Computed values

rearranged form of bare β-Ga2O3(010), then modified (O replaced by 2 Cl: 0.7 per nm²), recoil ejection of Cl from the surface, outward normal impulse on an outermost chlorine atom bound to the surface via 2 gallium neighbors, 1.37 nm² simulation cell at 0 K by r2SCAN → average Cl-Ga bond length to the surface before the kick 2.38 Å, q(Cl) of the kicked atom (Bader partitioning, before recoil) -0.57 e, average QTAIM charge of the Ga atoms directly bonded to it before the impulse 1.85 e